First-principles data

We ran PBEsol on a neutral Mg-site vacancy (V_Mg) (site 2 of 5) in hexagonal Mg15Sb (space group P-6m2, hexagonal) (48 atoms per supercell) and found that its density of states within about 0.4 eV of the Fermi energy is 0.415 states/eV per atom.
When Fe substituting for Ir in La2IrGe3 (space group Fmmm) (1 in 4) is calculated with SevenNet-0 (machine-learned potential), the substitution energy is 1.4 eV.
When trigonal BaTlO6I (space group P312, trigonal) is calculated with HSE06, the calculated widest gap in the density of states around EF is 3.378 eV and the calculated gap between the highest occupied and lowest unoccupied levels is 3.378 eV.
We ran PET-MAD-S 1.6 (machine-learned potential) on tetragonal MgAu7Al2(110) surface (space group I4/mmm, tetragonal) (film thickness 4.3 Å) and found that its E_surf is 0.8 J/m^2.
We ran PBEsol on orthorhombic MgAu2Zn (space group Immm, orthorhombic) and found that its a-axis length is 4.478 Å, its b lattice parameter is 4.480 Å, its unit-cell edge length c is 6.449 Å, its crystallographic density Dx is 12.42 g/cm³, its mean nearest-neighbour (NN) spacing is 2.758 Å and its Au–neighbour distance averaged over the 12 closest atoms is 2.895 Å.
When tetragonal Ta3WMn2 (space group P4/mmm, tetragonal) is calculated with PBEsol, the min. optical phonon freq. at Γ (imag. as negative) is 76.81 cm⁻¹.
We ran r2SCAN on Mg4In2AsPN8 (space group Pm) and found that its conduction-band effective mass is 0.25 m_e.
We ran rev-vdW-DF2 on a 2D slab of rhombohedral BSe (boron monoselenide) (space group R-3m, rhombohedral) (2 ML) and found that its electron affinity (EA) is 3.1 eV.
We ran PBEsol on a (100)-oriented film of MgZn3O4 (ca. 11 Å thick, outermost zinc exchanged for tin) and found that its IP is 4.6 eV.
We ran MS0 on orthorhombic Rb2TeSe2(110) surface (space group Cmc21, orthorhombic) (film thickness 6.3 Å) and found that its IP is 3.9 eV.
When rhombohedral KCrTe2 (space group R-3m, rhombohedral) is calculated with PBEsol, the cell volume per atom is 28 Å³ per atom.
We ran MACE-MPA-0 (machine-learned potential) on a Zr atom occupying a Hf lattice site (Zr_Hf) in rhombohedral Sc4Hf3TaN8 (space group R-3m, rhombohedral) (on 1 of 6 sublattice sites) and found that its substitution energy is 0.3 eV.